1. BAs (space group F-43m), C on As's site at the As core of the 90° Shockley partial, Burgers vector 1/6⟨112⟩, line along ⟨110⟩, glide plane (111), core structure: glide set, with the double-period reconstruction, one defect per 13.5 Å of line: DFT-r2SCAN (remark: this method missed its lab check in Si; includes the potential of a charged line, which depends on the cell) E_b to the dislocation (E_b > 0 attractive), E_F − E_VBM = 0.11 eV 1.25 eV, E_b to the dislocation (E_b > 0 attractive), E_F − E_VBM = 0.54 eV 1.25 eV
2. gallium phosphide (GaP) (space group F-43m), interstitial Ni at the Ga core of the Lomer edge dislocation, Burgers vector 1/2⟨110⟩, line along ⟨110⟩, glide plane (001), core structure: 5/7 ring, one defect per 15.4 Å of line: DFT-r2SCAN (remark: this method missed its lab check in Si; includes the potential of a charged line, which depends on the cell; the crystal between the cell's cores is strongly sheared) defect–dislocation binding energy at midgap E_F, q = +1 at the core and q = 0 in the bulk, positive for attraction 0.21 eV, defect–dislocation binding energy for q = +1, positive for attraction 0.92 eV
3. Si (space group Fd-3m), Mg on Si's site at the 90° Shockley partial, Burgers vector 1/6⟨112⟩, line along ⟨110⟩, glide plane (111), core structure: glide set, with the single-period reconstruction, one defect per 15.4 Å of line: DFT-r2SCAN (remark: this method missed its lab check) defect–dislocation binding energy at midgap E_F, q = 0 at the core and q = -1 in the bulk, positive for attraction 1.44 eV, defect–dislocation binding energy for q = 0, positive for attraction 1.55 eV, defect–dislocation binding energy for q = -1, positive for attraction 1.25 eV, defect–dislocation binding energy for q = -2, positive for attraction 1.23 eV
4. gallium arsenide (GaAs) (space group F-43m), O on As's site at the perfect screw dislocation, Burgers vector 1/2⟨110⟩, line along ⟨110⟩, core structure: glide set, reconstructed with a double period, one defect per 16.0 Å of line: HSE06 on r2SCAN geometries (remark: the same calculation in r2SCAN missed its lab check in Si) E_b to the dislocation (E_b > 0 attractive), E_F − E_VBM = 0.17 eV 1.54 eV, E_b to the dislocation (E_b > 0 attractive), E_F − E_VBM = 1.16 eV 2.46 eV